First-principles data

* SiO₂ on (001)-oriented Si, Si dangling bond (backed by three Si, a model of the Pb1 centre) with added S (charge 0; spin moment 1 μB; 0.3 Å into the Si from the interface; nearest its centre are Si at 1.0 Å, S at 1.0 Å and Si at 2.2 Å) in a stack: PBEsol on HSE06 geometries (remark: atoms' shifts narrowly missed their lab check; one small model of the interface) initial-state Si 2p BE with the defect minus that without it, for one atom 3.5 Å from the defect center -0.01 eV, initial-state O 1s BE with the defect minus that without it, for one atom 3.7 Å from the defect center 0.08 eV, defect-induced O 1s core-level binding energy shift (initial-state approximation, single atom at 3.8 Å from the defect centre, lower-valued of 2 groups there) -0.12 eV, defect-induced initial-state O 1s binding-energy shift for one atom 3.8 Å from the defect center (higher-valued of 2 site types at that distance) 0.03 eV, defect-induced O 1s BE shift without final-state effects (mean of 2 atoms 3.9 Å from the defect center, lower signed value of the 2 site types there) -0.03 eV, defect-induced initial-state O 1s binding-energy shift for one atom 3.9 Å from the defect center (higher-valued of 2 site types at that distance) 0.06 eV